First-principles data

MgAl2O4 in Cmcm, No. 63, niobium at the magnesium position, sublattice concentration 1/10 / GW (G₀W₀@r2SCAN) / calculated widest band gap in the vicinity of the Fermi level 4.799 eV / calculated highest occupied to lowest unoccupied eigenvalue gap 2.480 eV
Th5Pb3 in P63/mcm, Ga substituting for Pb, 1 in 12 / DFT-r2SCAN / DOS within ~0.4 eV of E_F 0.801 states/eV per atom
CaMgGe (100) in P4/nmm, No. 129, 13.1 Å slab / DFT-HSE06 / calculated energy band gap 0.48 eV
TaNb2VN4 in P-6m2, No. 187, neutral niobium-on-vanadium antisite defect, 32-atom cell, chemical potentials of the pure elements / DFT-HSE06 (remark: doubtful: it includes the strain energy of another functional's geometry) / ΔE_f -0.49 eV
Ti3SnC in Pm-3m, No. 221 / r2SCAN-L / cell volume per atom 15.2 Å³/atom
Mg5Zn4 in I4/mmm / DFT-r2SCAN / DOS within ~0.4 eV of E_F 0.319 states/eV per atom
NiCu2Al2, slab cut parallel to the (0001) plane, slab thickness of about 10 Å, indexed in the ordered cell, Al atoms nearest the surface replaced with Mn / HSE12s (remark: doubtful) / work function 4.51 eV
Mg2Zn2S3Te (010) in Cm, No. 8, 10.0 Å slab / DFT-r2SCAN / surface energy per unit area 0.41 J/m2